Calculated properties

When a (001)-oriented surface of Cs3AlAs2 (#14) (Cs-terminated, with Cs and As beneath) is calculated with r2SCAN+rVV10, the computed energy gap at the surface is 1.02 eV.
We ran r2SCAN+U on a (011)-oriented surface of AgMnPO4 (#2) (terminated by 2 O, with 2 O and Ag2MnP2 beneath) and found that its computed energy gap at the surface is 1.96 eV.
We ran r2SCAN+U on the (110) surface of W(PO4)F (C2/c) (ending in half a plane of W over F) and found that its computed energy gap at the surface is 2.05 eV.
We ran r2SCAN+U+rVV10 on a (001)-oriented surface of TiCl3 (#15) (terminated by 3 Cl, with 2 Ti, pattern: 1 of 2 that end so beneath) and found that its computed energy gap at the surface is 1.65 eV.